At the MACE-MPA-0 (machine-learned potential) level, K₂Na₂O₄Pb (space group C2/m, #12) shows a V/N of 18 Å³/atom.
According to MS1, Al2GaB2P5 (space group Cm) has an enthalpy of formation of -0.4 eV/atom.
According to r²SCAN, Ba₂O₆SbTl (space group I4/m, #87) (remark: doubtful: the cell is unstable against strain in DFT) has a second-order elastic constant C44 of 5.13 GPa and a νH of 0.417.
At the GGA-PBEsol level, CsRbTe (space group P4/nmm, #129) shows an enthalpy of formation of -1.0 eV/atom.